First-principles data

We ran r²SCAN+rVV10//rev-vdW-DF2 on MoO2F2* + Zn* → MoO2F* + ZnF* on Mo(110) (14.3 Zn/nm² precoverage) (1.12 nm² surface supercell) (remark: the same calculation in rev-vdW-DF2 missed its lab check on clean surfaces' barriers; the clean surface's value is doubtful; the barrier may be too low, as DFT didn't follow the whole path; only an estimate, as no saddle converged) and found that its ΔE_a,app (covered − clean), with gas-phase reference states is 2.97 eV.

When the reaction Ti(CH3)Cl3* → Ti(CH3)Cl2* + Cl* on Al-terminated Al3Ti(110) precovered with 17.1 H per nm² (1.4 nm² cell) is calculated with rev-vdW-DF2 (remark: this method missed its lab check on clean surfaces' barriers; the search may have missed a lower arrangement of the layer; it binds differently on the clean surface), the ΔE_a,app (covered − clean), with gas-phase reference states is 0.82 eV.

When the SiH3SiH2SiH2–H bond-breaking step Si3H8* → SiH3SiH2SiH2* + H* on Si-terminated NiSi2(111) with 7.8 CO nm⁻² preadsorbed (1.15 nm² surface supercell) is calculated with RPBE//rev-vdW-DF2 (remark: the layer has a lower arrangement that the search missed; the surface itself rearranges; counts from the reactant's rearranged layer; the top may be too high, as its layer is in a higher form than the reactant's; the layer is metastable; it binds differently on the clean surface), the ΔE_a,app (covered − clean), with gas-phase reference states is 0.47 eV.

We ran r²SCAN+rVV10//rev-vdW-DF2 on the reaction SiH3Cl* → SiH2Cl* + H* on Co/Si-terminated CoSi(100) precovered with 1.9 (Cp) per nm² (1.56 nm² cell) (remark: the same calculation in rev-vdW-DF2 missed its lab check on clean surfaces' barriers; the slab's lower magnetic state isn't used; the clean surface's value is doubtful; the clean surface's cell may differ in width) and found that its ΔE_a,app (covered − clean), with gas-phase reference states is 0.03 eV.

When the reaction Cu(P(CH3)3)(Cp)* → Cu(cyclo[CCHCHCHCH])(P(CH3)3)* + H* on Al-terminated θ-CuAl2(001) precovered with 3.3 (Cp) per nm² (1.83 nm² surface supercell) is calculated with RPBE//rev-vdW-DF2 (remark: the surface itself rearranges; the layer rearranges into a higher form than its reference, and a lower one may exist; the search may have missed a lower arrangement of the layer; it binds differently on the clean surface), the ΔE_a,app (covered − clean), with gas-phase reference states is 2.28 eV.

We ran r²SCAN+rVV10//rev-vdW-DF2 on the reaction SiH2Cl2* → SiH2Cl* + Cl* on Si-terminated PtSi(011) (axes b < a < c) precovered with 6.3 Cl per nm² (1.58 nm² cell) (remark: the same calculation in rev-vdW-DF2 missed its lab check on clean surfaces' barriers; the barrier may be too high, as the path starts above the reactants' lowest state; the surface itself rearranges; the layer rearranges into a higher form than its reference, and a lower one may exist; it binds differently on the clean surface) and found that its ΔE_a,app (covered − clean), with gas-phase reference states is 2.06 eV.

We ran r²SCAN+rVV10//rev-vdW-DF2 on the reaction Ir(EtCp)(cod)* → Ir(cyclo[CCH2CH2CHCHCH2CH2CH])(EtCp)* + H* on Ir(211) precovered with 7.7 O per nm² (1.82 nm² cell, cod: 1,5-cyclooctadiene) (remark: the same calculation in rev-vdW-DF2 missed its lab check on clean surfaces' barriers; the barrier may be too high, as the path starts above the reactants' lowest state; the clean surface was searched harder than the layer; it binds differently on the clean surface) and found that its ΔE_a,app (covered − clean), with gas-phase reference states is 4.03 eV.

We ran optB88-vdW//rev-vdW-DF2 on HCHO(ads) → HCO(ads) + H(ads) on acetylacetonate-covered Rh(111) (1.9 ligands/nm²) (1.57 nm² cell, acac: acetylacetonate) (remark: the same calculation in rev-vdW-DF2 missed its lab check on clean surfaces' barriers; the clean surface's cell may differ in width) and found that its ΔE_a,app (covered − clean), with gas-phase reference states is -0.03 eV.

We ran optB88-vdW//rev-vdW-DF2 on the reaction N2H4* → NH2NH* + H* on Ru(0001) precovered with 3.1 Me-amd per nm² (1.59 nm² cell, Me-amd: N,N'-dimethylacetamidinate) (remark: the same calculation in rev-vdW-DF2 missed its lab check on clean surfaces' barriers; the clean surface's cell may differ in width) and found that its ΔE_a,app (covered − clean), with gas-phase reference states is 0.91 eV.

When the reaction NiCp(NO)* → Ni(cyclo[CCHCHCHCH])(NO)* + H* on Ni-terminated δ-Ni2Si(100) (axes b < a < c) precovered with 5.7 CH3 per nm² (1.05 nm² cell) is calculated with RPBE//rev-vdW-DF2 (remark: the layer rearranges into a higher form than its reference, and a lower one may exist; it binds differently on the clean surface), the ΔE_a,app (covered − clean), with gas-phase reference states is 1.70 eV.

When the reaction Ta(Cp)* → Ta* + (Cp)* on Si-terminated TaSi2(10-12) precovered with 15.7 Si per nm² (1.53 nm² cell) is calculated with rev-vdW-DF2 (remark: this method missed its lab check on clean surfaces' barriers; the layer has a lower arrangement that the search missed; the layer is metastable; DFT didn't follow the whole path; the clean surface's value is doubtful), the ΔE_a,app (covered − clean), with gas-phase reference states is 1.00 eV.

When the reaction Ti(N(CH3)2)2Cl2* → Ti(N(CH3)2)2Cl* + Cl* on Si-terminated C54-TiSi2(111) precovered with 5.1 I per nm² (1.36 nm² cell) is calculated with optB88-vdW//rev-vdW-DF2 (remark: the same calculation in rev-vdW-DF2 missed its lab check on clean surfaces' barriers; the barrier may be too high, as the path starts above the reactants' lowest state; the layer rearranges into a higher form than its reference, and a lower one may exist; it binds differently on the clean surface), the ΔE_a,app (covered − clean), with gas-phase reference states is 0.44 eV.

When the reaction Ni(dmap)2* → Ni(CH3N(CH3)CHCH(CH3)O)(dmap)* + H* on Ni/Si-terminated NiSi(111) precovered with 1.3 dmap per nm² (1.54 nm² cell, dmap: 1-dimethylamino-2-propoxide) is calculated with r²SCAN+rVV10//rev-vdW-DF2 (remark: the same calculation in rev-vdW-DF2 missed its lab check on clean surfaces' barriers; the clean surface was searched harder than the layer; further bonds break past the saddle), the ΔE_a,app (covered − clean), with gas-phase reference states is 0.14 eV.

We ran rev-vdW-DF2 on the reaction SiHCl3* → SiCl3* + H* on Si-terminated Mo3Si(110) precovered with 11.8 N per nm² (1.35 nm² cell) (remark: this method missed its lab check on clean surfaces' barriers; the layer has a lower arrangement that the search missed; the surface itself rearranges; counts from the reactant's rearranged layer; may include a further rebuilding of the surface; it binds differently on the clean surface; the clean surface's value is doubtful) and found that its ΔE_a,app (covered − clean), with gas-phase reference states is 0.55 eV.

We ran RPBE//rev-vdW-DF2 on the reaction SiH3Cl* → SiH2Cl* + H* on Si-terminated MnP-type RhSi(011) (axes b < a < c) precovered with 4.4 CH2CHCH2 per nm² (1.58 nm² cell) (remark: the layer rearranges into a higher form than its reference, and a lower one may exist; DFT didn't follow the whole path; it binds differently on the clean surface) and found that its ΔE_a,app (covered − clean), with gas-phase reference states is 1.28 eV.

We ran rev-vdW-DF2 on SiH2Cl2* ⟶ SiH2Cl* + Cl* on a 3.4 nm⁻² EtCp-precovered, Si-terminated CoSi2(111) surface (1.49 nm² surface supercell) (remark: this method missed its lab check on clean surfaces' barriers; the layer has a lower arrangement that the search missed; the clean surface was searched harder than the layer; only an estimate, as no saddle converged; the clean surface's cell may differ in width) and found that its ΔE_a,app (covered − clean), with gas-phase reference states is 1.31 eV.